Computed values

compound, space group, system, method, remark, result
AlBN2, #25, at 6 GPa, r2SCAN+rVV10, doubtful, directional harmonic mean hole mass ⟨1/m_h*⟩⁻¹ 1.194 m_0
ordered Ge0.25Si0.75O2, #5, -, PBE+D3, -, directional harmonic mean hole mass ⟨1/m_h*⟩⁻¹ 2.373 m_0
BN (boron nitride), #194, -1% biaxial strain in the (0001) plane, GLLB-SC, doubtful, directional harmonic mean hole mass ⟨1/m_h*⟩⁻¹ 1.418 m_0
GaYN2, #166, -, WC, -, directional harmonic mean hole mass ⟨1/m_h*⟩⁻¹ 0.675 m_0
GaAlSeS, P3m1, -, DFT (PBEsol), -, directional harmonic mean hole mass ⟨1/m_h*⟩⁻¹ 0.394 m_0
Mn2SiMoO7, #8, -, DFT (PBEsol), -, directional harmonic mean hole mass ⟨1/m_h*⟩⁻¹ 1.381 m_0; highest spin moment of any atom 4.294 μ_B
Zn2CdMgO4, #6, +0.8% biaxial strain in the (001) plane, DFT (PBE), -, directional harmonic mean hole mass ⟨1/m_h*⟩⁻¹ 0.534 m_0; strain energy per atom 0.812 meV/atom; direction-averaged in-plane stress σ_ip (positive for tension) 1.230 GPa
ZrHf2S6, -, 2D form, GLLB-SC, -, directional harmonic mean hole mass ⟨1/m_h*⟩⁻¹ 0.299 m_0
HfSiC2, #186, -, DFT (r2SCAN), -, directional harmonic mean hole mass ⟨1/m_h*⟩⁻¹ 1.331 m_0
SiO2 (silica), #180, +1.5% uniaxial strain along [1-100], AM05, doubtful, directional harmonic mean hole mass ⟨1/m_h*⟩⁻¹ 2.498 m_0
SI2 (sulfur diiodide), #136, on the lattice of SeI2, r2SCAN+D3(BJ), -, directional harmonic mean hole mass ⟨1/m_h*⟩⁻¹ 2.095 m_0; Hill shear modulus 3.25 GPa; polycrystalline Young's modulus (Hill) 8.29 GPa; C11 5.09 GPa; C12 4.56 GPa
Y2GeSiO7, #8, "+2% biaxial strain in the (001) plane, other dimensions held", WC, doubtful, directional harmonic mean hole mass ⟨1/m_h*⟩⁻¹ 2.721 m_0
Pb2SnO4, P42/mbc, -, AM05, doubtful, directional harmonic mean hole mass ⟨1/m_h*⟩⁻¹ 1.391 m_0
RbMg4LaAs4, P2/m, -, DFT (PBEsol), -, directional harmonic mean hole mass ⟨1/m_h*⟩⁻¹ 0.279 m_0
ordered InP0.2As0.8, #160, -, DFT (r2SCAN), doubtful: the gap is so narrow that the bands may be inverted, directional harmonic mean hole mass ⟨1/m_h*⟩⁻¹ 0.049 m_0
InBN2, #156, -, DFT (PBEsol), -, directional harmonic mean hole mass ⟨1/m_h*⟩⁻¹ 0.373 m_0
BiSbTe3, -, sheet, DFT (PBE), -, directional harmonic mean hole mass ⟨1/m_h*⟩⁻¹ 0.707 m_0
Ba3Ge2, #96, on the lattice of Ba3Sn2, DFT (PBEsol), doubtful: the gap is so narrow that the bands may be inverted, directional harmonic mean hole mass ⟨1/m_h*⟩⁻¹ 0.745 m_0
AlGaNP, #26, -, DFT (r2SCAN), -, directional harmonic mean hole mass ⟨1/m_h*⟩⁻¹ 0.482 m_0
ZnSnO2, #99, -, rev-vdW-DF2, -, directional harmonic mean hole mass ⟨1/m_h*⟩⁻¹ 1.493 m_0
CuLuF2Cl2, #99, -, PBE+D3(BJ), doubtful, directional harmonic mean hole mass ⟨1/m_h*⟩⁻¹ 0.955 m_0
MoSeS (molybdenum sulfide selenide), #187, -0.75% biaxial strain in the (0001) plane, DFT (LDA), -, directional harmonic mean hole mass ⟨1/m_h*⟩⁻¹ 0.898 m_0
orthorhombic silicon diselenide, -, -, PBE+D3(BJ), -, directional harmonic mean hole mass ⟨1/m_h*⟩⁻¹ 1.188 m_0
LiBO2 (lithium metaborate), #14, "-1.5% biaxial strain in the (001) plane, other dimensions held", GLLB-SC, -, directional harmonic mean hole mass ⟨1/m_h*⟩⁻¹ 2.235 m_0